Simulation summary

r²SCAN+rVV10 run on OH-terminated amorphous Al₂O₃ (7.2 OH nm⁻²), surface Al atom (bonded to 5 O, and to Br of the adsorbate; 2.0 Å below the adsorbate-free surface's top heavy atom) beside intact adsorbed HfBr4, areal coverage of 0.90 per square nanometer (remark: one small patch, and a learned potential made the glass; the surface is metastable, as it has a lower form; a bond of the surface opens) finished: shortest bond length Al-O = 1.84 Å, longest bond length Al-O = 2.05 Å, bond length Al-Br (to the adsorbate) = 2.55 Å